Computed values

| Formula | Symmetry | Case | lab value | Theory | Remark | Result |
|---|---|---|---|---|---|---|
| wurtzite InN | P63mc | interstitial As | - | r2SCAN with HSE06 band edges + a hydrogenic model with r2SCAN's band mass | an unsure finite-size correction; a lower state may be missing; this method missed its lab check | (+2/+3) triple donor level above the valence band 0.63 eV; (+2/+3) triple donor level below the conduction band 0.05 eV; (+1/+2) double donor level above the valence band 0.66 eV; (+1/+2) double donor level below the conduction band 0.02 eV; (0/+1) donor level above the valence band 0.67 eV; (0/+1) donor level below the conduction band 0.01 eV |
| N on Se's site beside a vacancy of Se across the layer in free-standing monolayer 2H-MoSe2 | - | - | - | dielectric-dependent range-separated hybrid r2SCAN | such values missed their lab check | (0/+1) donor level above the valence band 0.84 eV; (0/+1) donor level below the conduction band 1.60 eV; CTL (+1/0) w.r.t. vacuum -5.15 eV; (−1/0) acceptor level above the valence band 1.64 eV; (−1/0) acceptor level below the conduction band 0.80 eV; CTL (0/-1) w.r.t. vacuum -4.35 eV |
| a-In-Ga-O (In:Ga = 3:1) containing an O_i defect | - | at a site where it rests at charge 0 as a peroxide ion, with O bonded to In at 2.12 Å, In at 2.13 Å, In at 2.63 Å, and O bonded to In at 2.16 Å, In at 2.41 Å, In at 2.54 Å | - | HSE06 | a learned potential made the glass; not checked against measurements, and a related check on crystals missed; one site in one model | (−2/0) transition level above the valence band 1.70 eV |
| cuprite (dicopper oxide) | - | phosphorus on the copper site | - | HSE06 | spin-orbit coupling matters here, and is left out | (−1/+1) transition level above the valence band 1.04 eV; (−1/+1) transition level below the conduction band 0.99 eV; (−2/−1) double acceptor level above the valence band 1.50 eV; (−2/−1) double acceptor level below the conduction band 0.53 eV |
| 3R-MoS2 | R3m | P on S's site, on the 3a site with 3 Mo neighbours at a mean 2.40 Å | - | HSE06 | may be too deep; not checked against measurements | (−1/0) acceptor level above the valence band 0.10 eV; (−1/0) acceptor level below the conduction band 1.23 eV |
| an extra Fe atom in amorphous SiO2 | - | mean over cells' lowest sites | - | r2SCAN | not checked against measurements; a learned potential made the glass; inside a band | (+2/+3) triple donor level above the valence band -0.96 eV |
| α-Si3N4 | P31c | interstitial Au | - | DD-RSH-CAM | a lower state may be missing; spin-orbit coupling matters here, and is left out; less sure for a partly filled d or f shell; an unsure finite-size correction; the carriers may be the host's own; a charge may not be stable; this method missed its lab check | (−5/−3) transition level above the valence band 6.67 eV; (−5/−3) transition level below the conduction band 0.58 eV |
| rutile (titanium(IV) oxide) | - | platinum on the titanium site | - | HSE06 | spin-orbit coupling matters here, and is left out; less sure for a partly filled d or f shell; a charge may not be stable; the host's gap is unsure | (−1/0) acceptor level above the valence band 2.93 eV; (−1/0) acceptor level below the conduction band 0.48 eV; (−2/−1) double acceptor level above the valence band 3.15 eV; (−2/−1) double acceptor level below the conduction band 0.26 eV |
| ZnInGaO4 (IGZO) | R3m | niobium on the indium site | - | HSE06 | less sure for a partly filled d or f shell; the host's gap may be too narrow | (+1/+2) double donor level above the valence band 2.82 eV; (+1/+2) double donor level below the conduction band 0.22 eV |
| wurtzite GaN | P63mc | Ca on Ga's site, net spin 1 μB at charge 0 and 0 μB at charge -1 | GaN (P63mc): defect level above the valence band 169 meV (for Ca, acceptor, ion-implanted, approximate) | DD-r2SCAN | - | (−1/0) acceptor level above the valence band 0.77 eV; (−1/0) acceptor level below the conduction band 2.92 eV |
| 3C-carborundum | - | vanadium on the carbon site | - | DD-RSH-CAM | less sure for a partly filled d or f shell; this method missed its lab check | (+2/+3) triple donor level above the valence band 0.74 eV; (+2/+3) triple donor level below the conduction band 1.71 eV; (+1/+2) double donor level above the valence band 1.40 eV; (+1/+2) double donor level below the conduction band 1.05 eV; (0/+1) donor level above the valence band 1.97 eV; (0/+1) donor level below the conduction band 0.47 eV |
| HfO2 (hafnium dioxide) | Pca21 | lutetium on the hafnium site, μ_tot(q = +1) = 2 μB, μ_tot(q = 0) = 1 μB | - | HISS | the same atoms are lower as another defect; the host itself traps this carrier about as well; this method missed its lab check | (0/+1) donor level above the valence band 0.88 eV; (0/+1) donor level below the conduction band 6.09 eV |
| cubic boron monoarsenide | F-43m | sodium interstitial defect | - | DD-RSH-CAM + a hydrogenic model with r2SCAN's band mass | a lower state may be missing; this method missed its lab check | (0/+1) donor level above the valence band 1.75 eV; (0/+1) donor level below the conduction band 0.05 eV |
| cubic cerium(IV) oxide | - | arsenic on the oxygen site | - | DD-RSH-CAM | r2SCAN misplaces the host's 4f levels; an unsure finite-size correction; this method missed its lab check | (+5/+7) transition level above the valence band 2.14 eV; (+5/+7) transition level below the conduction band 3.00 eV |
| CuAu-type InGaAs2 | - | gallium on the arsenic site, chemically ordered alloy, most stable configuration at every charge state | - | DD-r2SCAN | not checked against measurements | (−1/0) acceptor level above the valence band 0.50 eV; pressure derivative of the (0/-1) level position above the valence-band maximum 12 meV/GPa; shift per unit pressure of the (0/-1) trap depth measured from the conduction band edge, EC − ET 87 meV/GPa |
| single Zn interstitial in low-density amorphous SiO2 | - | lowest-energy site per supercell, averaged over supercells | - | r2SCAN | not checked against measurements; the glass is a bond-switching model | (0/+2) transition level above the valence band 2.29 eV |
| hexagonal La2O3 | P-3m1 | C on O's site, on the 1a site with 6 La + 6 O neighbours at a mean 2.94 Å | - | DD-RSH-CAM | r2SCAN misplaces the host's 4f levels; an unsure finite-size correction; the host's gap may be too wide | (+4/+6) transition level above the valence band 3.11 eV; (+4/+6) transition level below the conduction band 3.17 eV |
| B-niobia | - | ruthenium interstitial defect | - | r2SCAN with HSE06 band edges | a lower state may be missing; less sure for a partly filled d or f shell; a charge may not be stable; the host's gap is unsure | (+2/+3) triple donor level above the valence band 2.15 eV; (+2/+3) triple donor level below the conduction band 1.91 eV |
| BN (boron nitride) | F-43m | boron vacancy complexed with the nitrogen vacancy, lowest-energy configuration for each charge state | - | HSE06 | not checked against measurements | (−2/−1) double acceptor level above the valence band 2.87 eV; pressure derivative of the (-1/-2) level position above the valence-band maximum 5 meV/GPa; shift per unit pressure of the (-1/-2) trap depth measured from the conduction band edge, EC − ET -2 meV/GPa |
| α-germanium(II) selenide | Pnma | indium on the germanium site | - | HSE06 | may be too deep; a charge may not be stable; not checked against measurements | (−1/0) acceptor level above the valence band 0.49 eV; (−1/0) acceptor level below the conduction band 0.88 eV |
| magnesium aluminium oxide spinel | Fd-3m | molybdenum on the aluminum site | - | r2SCAN with HSE06 band edges | less sure for a partly filled d or f shell; an unsure finite-size correction; the host's gap may be too narrow | (+2/+3) triple donor level above the valence band 1.28 eV; (+2/+3) triple donor level below the conduction band 5.90 eV |
| β-gallia | C2/m | chromium on the gallium site, lowest-energy configuration for each charge state | - | r2SCAN | its two charges lie on unlike sites or axes; not checked against measurements | (+1/+2) double donor level above the valence band 0.45 eV; pressure derivative of the (+2/+1) level position above the valence-band maximum -18 meV/GPa; shift per unit pressure of the (+2/+1) trap depth measured from the conduction band edge, EC − ET 63 meV/GPa |
| AlN (aluminium nitride) | - | ruthenium on the aluminum site | - | r2SCAN with HSE06 band edges | less sure for a partly filled d or f shell; a charge may not be stable; an unsure finite-size correction; the host's gap may be too narrow | (−3/−2) triple acceptor level above the valence band 5.53 eV; (−3/−2) triple acceptor level below the conduction band 0.07 eV |
| Rh substituting for W in free-standing monolayer 2H-WS2 | - | - | - | r2SCAN+rVV10 + spin-orbit coupling | such values missed their lab check | (+1/+2) double donor level above the valence band -0.83 eV; (+1/+2) double donor level below the conduction band 2.54 eV; CTL (+2/+1) w.r.t. vacuum -6.55 eV; (0/+1) donor level above the valence band 0.20 eV; (0/+1) donor level below the conduction band 1.51 eV; CTL (+1/0) w.r.t. vacuum -5.52 eV |
| N on O's site in amorphous In-Ga-Zn oxide (In:Ga:Zn = 5:1:3) | - | at an O site originally bonded to Zn at 1.99 Å, In at 2.05 Å, In at 2.09 Å | - | r2SCAN | a learned potential made the glass; not checked against measurements, and a related check on crystals missed; one site in one model; in a larger cell the conduction band may take its electrons | (−1/+1) transition level above the valence band 0.73 eV |
| interstitial La atom in sp²-bonded a-BN | - | lowest-energy site per supercell, averaged over supercells | - | DD-PBE0 on r2SCAN geometries | not checked against measurements; the glass is a bond-switching model; a charge between them is left out, as it didn't stay on the guest | (+1/+3) transition level above the valence band 1.30 eV |
| tetragonal PbTiO3 | P4mm | interstitial Cr | - | r2SCAN with HSE06 band edges | a lower state may be missing; less sure for a partly filled d or f shell; a charge may not be stable; an unsure finite-size correction; the host's gap is unsure | (+4/+5) transition level above the valence band 0.14 eV; (+4/+5) transition level below the conduction band 2.92 eV; (+3/+4) transition level above the valence band 0.24 eV; (+3/+4) transition level below the conduction band 2.81 eV |
| vanadium on W's site beside O on Se's site in free-standing monolayer 2H-WSe2 | - | - | - | rev-vdW-DF2 | such values missed their lab check | (−1/0) acceptor level above the valence band 0.47 eV; (−1/0) acceptor level below the conduction band 1.13 eV; CTL (0/-1) w.r.t. vacuum -4.84 eV |
| Cl on Bi's site in free-standing monolayer BiOCl | - | - | - | dielectric-dependent range-separated hybrid r2SCAN | the same atoms are lower as another defect; one charge is never the lowest in HSE06 (negative U); such values missed their lab check | (−2/−1) double acceptor level above the valence band 1.74 eV; (−2/−1) double acceptor level below the conduction band 3.19 eV; CTL (-1/-2) w.r.t. vacuum -7.07 eV |
| α-quartz silicon(IV) oxide | - | carbon on the oxygen site complexed with a fluorine interstitial defect, lowest-energy configuration for each charge state | - | r2SCAN | not checked against measurements | (0/+1) donor level above the valence band 1.49 eV; pressure derivative of the (+1/0) level position above the valence-band maximum 38 meV/GPa; shift per unit pressure of the (+1/0) trap depth measured from the conduction band edge, EC − ET 56 meV/GPa |
| ZnO (zinc monoxide) | - | silver interstitial defect | - | DD-RSH-CAM | a lower state may be missing; less sure for a partly filled d or f shell; the host's gap may be too wide; this method missed its lab check | (+1/+2) double donor level above the valence band 0.64 eV; (+1/+2) double donor level below the conduction band 3.30 eV |
| extra Al atom in organosilicate glass (SiCOH) with CH2 as a quarter of its bridges | - | lowest-energy site per supercell, averaged over supercells | - | r2SCAN+rVV10 on r2SCAN geometries | not checked against measurements; the glass is a bond-switching model | (+1/+3) transition level above the valence band 0.24 eV; (0/+1) donor level above the valence band 3.84 eV |